Simulation summary

When HfCl4 adsorbed on an α-cristobalite SiO2(101) slab carrying 4.9 Cl per nm² (associative (non-dissociative) adsorption at 0.61 nm⁻²) is calculated with ωB97M-V//r2SCAN+rVV10 (remark: not checked against measurements), the adsorption energy (negative if bound) is -0.45 eV.